Simulation summary

Q: What does AM05 give for ordered NbSe$_{0.5}$S$_{0.5}$ (space group Cm) (+2% biaxial strain in the (001) plane)?
A: The D(E) averaged from about 0.4 eV below to about 0.4 eV above E$_{F}$ is 0.675 states/eV per atom.

Task: estimate the PBEsol+D3 result for ordered In$_{0.5}$Ga$_{0.5}$As (space group Pmm2).
Answer: calculated band gap E$_{g}$ 0.0 eV
Experimentally, In0.5Ga0.5As (alloy, F-43m) has a band gap of 0.75 eV.

Q: What does PBEsol give for SrLa$_{2}$NbO$_{6}$ (space group R$\bar{3}$)?
A: The cell volume per atom is 15 Å³ per atom.

Task: estimate the PBEsol result for Fe$_{5}$PtCoNi$_{3}$ (space group P4mm) (+0.8% biaxial strain in the (001) plane).
Answer: length of lattice vector a 2.578 Å, lattice parameter c 17.23 Å, calculated density 10.29 g/cm³, ⟨d$_{NN}$⟩ 2.478 Å, shortest center-to-vertex distance in the Fe coordination polyhedron 2.431 Å and longest center-to-vertex distance in the Fe coordination polyhedron 2.658 Å

Q: What does PBEsol give for RbKCsP (space group P63mc)?
A: The lowest zone-center optical phonon frequency (negative if imaginary) is 25.84 cm-1.

Task: estimate the MACE-MPA-0 (machine-learned potential) result for HfTi3SiC2 (space group Cmcm).
Answer: lowest zone-center optical phonon frequency (negative if imaginary) 47.62 cm-1

Task: estimate the r2SCAN result for ordered Mo$_{0.5}$W$_{0.5}$Si$_{2}$ (space group P4/nmm).
Answer: cell volume per atom 13 Å³ per atom

Q: What does LDA give for vacancy-ordered double perovskite Cs2PtCl6 (space group Fm-3m)?
A: The average ε$_{∞}$ is 3.297, the mean long-wavelength refractive index is 1.816 and the double refraction (n$_{e}$ − n$_{o}$) is 0.000.
Measurements on Cs2PtCl6 (Fm-3m) find a refractive index of 1.757 (cubic I1_1, at 589 nm).

Task: estimate the LDA (VWN) result for GaSiP (space group R3m).
Answer: calculated minimum direct band gap 1.130 eV

Q: What does r²SCAN+rVV10 give for Ta2Ni2AlIn (space group P-4m2)?
A: The cell volume per atom is 16 Å³ per atom.

Q: What does PBEsol give for Lu$_{2}$SnO (space group P4/nmm)?
A: The cell volume per atom is 20 Å³ per atom.

Q: What does r2SCAN give for Co$_{3}$Si (space group Pm$\bar{3}$m) (no spin)?
A: The D(E) averaged from about 0.4 eV below to about 0.4 eV above E$_{F}$ is 1.406 states/eV per atom and the energy relative to the ferromagnetically initialized state is 102.2 meV per Co atom.

Task: estimate the HSE06@PBE result for cesium hexafluorostannate (space group Fm$\bar{3}$m) (on the lattice of Cs2GeF6).
Answer: calculated minimum direct band gap 8.123 eV

Task: estimate the r2SCAN result for Co$_{3}$PtAl$_{4}$ (space group Pmmm) (on the lattice of Ru3PtAl4).
Answer: D(E) averaged from about 0.2 eV below to about 0.2 eV above E$_{F}$ 0.387 states/eV per atom, spin polarisation of the electronic states near the Fermi level 12.41 % and maximum atom-resolved spin moment 0.986 Bohr magnetons

Task: estimate the r2SCAN result for Cd3Pb2Se5 (space group Imm2).
Answer: electron effective mass m* 0.58 m₀

Q: What does TASK give for C$_{12}$O$_{12}$Ru$_{4}$S$_{4}$ (space group I$\bar{4}$3m) (remark: doubtful)?
A: The electron effective mass m* is 5.01 m₀.

Q: What does LDA give for hanawaltite (Hg$_{7}$O$_{3}$Cl$_{2}$) (+2% biaxial strain in the (001) plane, other dimensions held) (remark: doubtful: it relaxed to a cell whose proportions differ from the given one's by over 8%)?
A: The energy relative to the unstrained structure is 6.824 meV per atom and the half-trace of the in-plane stress tensor (compression negative) is 2.482 GPa.

Task: estimate the vdW-DF-cx result for VNb2MoSi4 (space group Pmmm) (at 12 GPa).
Answer: cell volume per atom 14 Å³ per atom

Task: estimate the HSEsol result for Ca$_{3}$ScNSb$_{2}$ (space group Immm).
Answer: calculated minimum direct band gap 0.748 eV

Task: estimate the AM05 result for Hf$_{2}$Cu$_{2}$PbSiAs$_{2}$ (space group P$\bar{4}$m2).
Answer: calculated band gap E$_{g}$ 0.0 eV

Task: estimate the r²SCAN+rVV10 result for TaW$_{6}$Mo (space group P4/mmm).
Answer: D(E) averaged from about 0.2 eV below to about 0.2 eV above E$_{F}$ 0.347 states/eV per atom

Q: What does HSE06 give for MnC₁₈N₅H₁₆O₄ (space group P1̄) (uniaxial [001] strain of +1.5%)?
A: The net magnetization is 0.1 μ_B/atom.

Q: What does PBEsol+DMFT give for Hf4NbC4 (space group I4/m) (-2% biaxial strain in the (001) plane)?
A: The largest paramagnetic-state d-shell local moment at long times is 0.147 Bohr magnetons, the largest instantaneous d-shell magnetic moment is 1.671 Bohr magnetons and the quasiparticle mass renormalisation is 1.056.

Task: estimate the rigid-ion Morse (force field) result for lithium scandate (space group R$\bar{3}$m).
Answer: lowest zone-center optical phonon frequency (negative if imaginary) -98.02 cm-1

Q: What does HSE06 give for Al$_{4}$GeO$_{4}$ (space group Cmc2$_{1}$)?
A: The cell volume per atom is 16 Å³ per atom.

Q: What does r²SCAN+rVV10 give for GeClI (space group Pnma) (on the lattice of SnClI)?
A: The electron effective mass m* is 0.48 m₀.

Q: What does r²SCAN+rVV10 give for MoSn$_{2}$S$_{2}$Se$_{4}$ (space group P3m1)?
A: The heat of formation is -0.4 eV atom⁻¹.

Task: estimate the MACE-MPA-0 (machine-learned potential) result for LaCuGe (space group P$\bar{6}$m2) (-0.75% biaxial strain in the (0001) plane).
Answer: energy relative to the unstrained structure 0.932 meV per atom and half-trace of the in-plane stress tensor (compression negative) -0.886 GPa

Task: estimate the LDA result for ScZr2Au3Al3 (space group Amm2) (+1% biaxial strain in the (001) plane).
Answer: cell volume per atom 18 Å³ per atom

Q: What does HSE06 give for WO3 (space group P-421m) (-2.4% uniaxial strain along [001], other dimensions held)?
A: The calculated minimum direct band gap is 2.671 eV.
Experiment gives unstrained WO3 (P21/c) a smallest direct gap of 3.5 eV (direct optical gap, photoelectrochemical).

Q: What does PET-OMat-S (machine-learned potential) give for FeCo$_{4}$Pt (space group P6/mmm) (remark: without LO-TO splitting)?
A: The highest-frequency Γ mode without LO–TO splitting is 283 cm-1.

Task: estimate the MS-PBEl result for CaBiF6 (space group C2/m).
Answer: D(E) averaged from about 0.2 eV below to about 0.2 eV above E$_{F}$ 0.572 states/eV per atom